orthorhombic Ba₂ZnP₂ in #72 | r2SCAN+rVV10 | net spin moment: 0.0 μB/atom
monoclinic MoMn₂P₁₂ in #15 | DFT-r2SCAN | net spin moment: 0.0 μB/atom
hexagonal Li₃MgB₄ in #187 | DFT-r2SCAN | net spin moment: 0.0 μB/atom
orthorhombic LiIO₂F₂ in #52 | DFT-r2SCAN | net spin moment: 0.0 μB/atom
Rb3BiO4 in Pmn21 | r2SCAN+rVV10 | net spin moment: 0.0 μB/atom
gamma-TiH in #131 | DFT-r2SCAN | net spin moment: 0.0 μB/atom
triclinic Al₂₃AsO₃₆ in #1 | r2SCAN+rVV10 | net spin moment: 0.0 μB/atom
tetragonal Ti₃NbSb₂ in #115 | DFT-PBEsol | net spin moment: 0.0 μB/atom
cubic Na₂AuPb in #216 | DFT-r2SCAN | net spin moment: 0.0 μB/atom
hexagonal NaSbTe₂ in #194 | DFT-r2SCAN | net spin moment: 0.0 μB/atom
orthorhombic Ti₂Os in #63 | DFT-PBEsol | net spin moment: 0.0 μB/atom
Na7As3H2 in I4/mmm | DFT-PBEsol | net spin moment: 0.0 μB/atom
monoclinic LiAlBr₄ in #11 | DFT-PBEsol | net spin moment: 0.0 μB/atom
trigonal Ge₂BrCl₃ in #156 | optB86b-vdW | net spin moment: 0.0 μB/atom
ScPtAl in Pnma | DFT-PBE | net spin moment: 0.0 μB/atom
monoclinic SbPO₄ in #8 | DFT-HSE06 | net spin moment: 0.0 μB/atom
monoclinic PbO in #14 | r2SCAN+rVV10 | net spin moment: 0.0 μB/atom
BeIBr in Cmmm | rev-vdW-DF2 | net spin moment: 0.0 μB/atom
rhombohedral RbNa₂Au₃P₂ in #166 | r2SCAN+rVV10 | net spin moment: 0.0 μB/atom
cubic LiIrGa₂ in #225 | DFT-r2SCAN | net spin moment: 0.0 μB/atom
cubic Ta₃Sb in #223 | DFT-r2SCAN | net spin moment: 0.0 μB/atom
monoclinic AgAuS in #12 | DFT-r2SCAN | net spin moment: 0.0 μB/atom
rhombohedral BaNiF₆ in #148 | DFT-r2SCAN | net spin moment: 0.0 μB/atom
K2MgCl4 in I4/mmm | r2SCAN+rVV10 | net spin moment: 0.0 μB/atom
cubic Ca₃Sc₂Ti₃O₁₂ in #230 | DFT-r2SCAN | net spin moment: 0.0 μB/atom
trigonal CuFeGa₂Te₄ in #156 | r2SCAN+rVV10 | net spin moment: 0.0 μB/atom
BaIn2Cl6 in R-3 | DFT-PBEsol | net spin moment: 0.0 μB/atom
orthorhombic SrCaPd₁₀H in #65 | r2SCAN+rVV10 | net spin moment: 0.0 μB/atom
orthorhombic Zr₃Pb in #63 | DFT-PBEsol | net spin moment: 0.0 μB/atom
tetragonal Sc₂Ru₂Rh₄C in #139 | r2SCAN+rVV10 | net spin moment: 0.0 μB/atom
trigonal K₆HCl₃ in #156 | r2SCAN+rVV10 | net spin moment: 0.0 μB/atom
tetragonal Li₃GeO in #123 | DFT-r2SCAN | net spin moment: 0.0 μB/atom